Calculated properties

- PbSn2SSe2 in I4/mmm, (110) facet, 8.9 Å film: PBEsol electron affinity 3.77 eV
- RhCoPt2 in R-3m, (11-20) facet, 6.7 Å film: HSEsol (remark: doubtful: it includes the strain energy of another functional's geometry) surface energy 2.26 J/m2
- Ta2Mo3 in R-3m, (0001) facet, 9.3 Å film: HSE12s (remark: doubtful: it includes the strain energy of another functional's geometry) surface energy 3.94 J/m2
- In2AlP3 in P3m1, Mg substituting for In (site 3 of 4), 1 in 16: r²SCAN0 (remark: doubtful) net spin moment of the cell 0.000 μB, largest spin moment on one atom 0.000 μB
- AuCu5Sn3Bi3 in P3m1: HSE06 density of states within about 0.4 eV of the Fermi level 0.344 states/eV per atom
- CaMg4Pd2 in P4_2/mnm: PBEsol density of states within about 0.4 eV of the Fermi level 0.427 states/eV per atom
- ordered Cd0.625Hg0.375Se0.75Te0.25 in P1, V_{Se}^{0} defect (site 3 of 6), 32-atom cell, from the pure elements: r²SCAN+SOC (remark: doubtful: it includes the strain energy of another functional's geometry) formation energy 2.99 eV
- Ti3GeC in Cmcm, (110) facet, 12.1 Å film: r2SCAN density of states within about 0.2 eV of the Fermi level 0.730 states/eV per atom
- Hg3As2Cl2 in P-1: TASK computed widest gap near the Fermi level 1.631 eV, computed gap between filled and empty levels 1.631 eV
- Ag2GeS3 in P2_1/c, (010) facet, 9.7 Å film: r2SCAN electron affinity 4.17 eV
- BeZnSn2As4 in I-4, (100) facet, 11.4 Å film: HISS+SOC computed band gap 1.53 eV
- In2ZnN in Cmcm: PBEsol volume 16.6 Å³/atom